Calculated properties

Q: What does CHGNet 0.3.0 (machine-learned potential) give for Cu2HgSiS4 (space group Pc) (+1.5% shear strain between [001] and [010]) (remark: without LO-TO splitting)?
A: The top zone-centre optical mode is 381 cm⁻¹.